r2SCAN+rVV10 gives Mg3Sn4GeO8 (space group Pm) (remark: doubtful) an orientationally averaged effective hole mass (harmonic average) of 1.435 mₑ.
PBEsol gives Cr3Te2Se2 (space group C2/m, no. 12) a ΔHf of -0.19 eV per atom.